Compound & Space group & System & Functional & Calculated energy band gap [eV] \\
\hline
Ge3O8Si & C2, no. 5 & +1% biaxial strain in the (001) plane & GLLB-SC & 6.9 \\
Co2GeNi2Pb & P3m1, no. 156 & - & PBE & 0.0 \\
LiMgPt4 & P-6 & +3.6% biaxial strain in the (0001) plane & LAK & 0.0 \\
KLiNb2O6 & R3m, no. 160 & R3m order with 40% unlike pairs & PBE & 2.1 \\